DFT results

Compound; Symmetry; Case; Functional; Remark; Result
bare Rh(111); -; band of the rock of CH2 bonded to C and Zn (one mode per cell) at the reacting site after the step ZnEt2 → ZnEt* + Et*, 1.0 nm² cell; DFT-PBEsol; "not checked against measurements; the product may have lower forms"; integrated IR absorption intensity per cell, polarised along the surface normal 0.0 km/mol
neutral complex [Co(C7H3NO4)(H2O)3] in water; -; "octahedral, quartet, ligand bound by 2 carboxyl O and 1 ring N; ligand, in any protonation state: dipicolinate"; B3LYP-D4/C-PCM with 12 explicit outer waters; -; "average distance from cobalt to the nitrogen donor in the ligand's ring 2.045 Å; Co–O(ligand carboxyl) bond distance (mean) 2.152 Å; mean Co–O(water) bond distance 2.148 Å; number of hydrogen bonds accepted from the solute by outer-shell water molecules 6; nHB accepted from outer-shell waters 7"
initially bare Si(100), with buckled dimers (p(2×2)), then modified (added HBr: 5.1 per nm²); -; recoil ejection of SiHBr from the surface, kick along the outward normal to the group SiHBr as a whole, which has 2 Si-Si bonds to the surface and whose Si lies 2.12 Å below the highest atom, 1.18 nm² cell at 0 K; DFT-r2SCAN; -; "mean length of its Si-Si bonds to the surface before the kick 2.34 Å; Si-H bond length within the group before the kick 1.49 Å; Si-Br bond length within the group before the kick 2.23 Å; sum of Bader charges over the group's atoms prior to recoil -0.03 e"
rearranged form of bare monoclinic HfO2(001), then modified (O replaced by 2 F: 8.5 per nm²); -; recoil ejection of HfF5 from the surface, kick along the outward normal to the group HfF5 as a whole with ligands that it shared with its neighbours, which has 1 Hf-O, 1 Hf-F and 5 F-Hf bonds to the surface and whose Hf lies 1.57 Å below the highest atom, 1.06 nm² cell at 0 K; r2SCAN molecular dynamics; not checked against measurements; "outward translational energy of desorbed HfF4 (estimated, 9.811 eV recoil) 0.60 eV; outward translational energy of desorbed HfF4 (estimated, 11.52 eV recoil) 2.01 eV; outward translational energy of desorbed HfF4 (estimated, 14.27 eV recoil) 4.15 eV; outward translational energy of desorbed HfF4 (estimated, 15.88 eV recoil) 4.79 eV; outward translational energy of desorbed HfF4 (estimated, 16.75 eV recoil) 5.27 eV; outward translational energy of desorbed HfF4 (estimated, 17.67 eV recoil) 5.13 eV"
hydroxylated α-Al2O3(0001), with 15.3 bridging OH per nm²; -; "band of the symmetric Hf-O stretch of O bonded to two Al and Hf (mixed with the skeletal bend at Al bonded to six O; symmetric Al-O stretch of O bonded to two Al and Hf; one mode per cell) at the reacting site after the step O-H* + (O)2HfCl2* → (O)3HfCl* + HCl (earlier: HfCl4 binds at O-H and loses Cl as HCl, then the grafted group loses Cl as HCl to another O-H), 1.4 nm² cell"; DFT-PBEsol; "not checked against measurements; the product may have lower forms; rough, from few k-points"; IR band intensity per simulation cell (sum over both field directions parallel to the surface) 26 km/mol
amorphous InGaZnO4 of low density (5.24 g/cm³); -; "O atom (of a hydroxyl; neighbours In at 2.20 Å (which has 6 O), In at 2.22 Å (6 O), In at 2.22 Å (6 O); H at 0.982 Å; 0.98 Å from the defect) at interstitial H (charge +1; as a hydroxyl; nearest metals Zn at 2.4 Å, Zn at 2.4 Å, In at 2.7 Å, In at 2.7 Å and In at 2.7 Å), 1 eV broadening, energy scale calibrated to ZnO's measured peak"; LAK with a full core hole on r2SCAN geometries; "such values missed their lab check; a learned potential made the glass"; "O K-edge absorption onset at a cross section of 0.25 Mb 533.49 eV; center of mass of the O K-edge XAS spectrum between 528 and 548 eV 539.54 eV; position of the 1st of 2 absorption peaks at the O K edge 535.6 eV; O K-edge absorption peak energy (2nd of 2 peaks) 539.1 eV"
hydroxylated monoclinic ZrO2(-111), with 4.5 bridging OH per nm²; -; "C atom (in C12H33HfN4; bonded to 3 H and N; one of 4 alike) of reacted Hf(NEtMe)4 (turned into C12H33HfN4 (with H from the slab, on O and Zr)), coverage 0.75 per nm²"; PBEsol ΔSCF on r2SCAN+rVV10 geometries; "not checked against measurements; other products may be lower"; core-level shift of C 1s, referenced to C bonded to 3 H and N in isolated Hf(NEtMe)4, mean of 4 such atoms -0.53 eV
Ta4N5; I4/m; interstitial zinc atom; DFT-r2SCAN; -; "Zn Bader charge 1.20 e; local magnetic moment on Zn 0 μ_B; Ω_rel 5.4 Å3; d_min(Zn-N) 2.14 Å"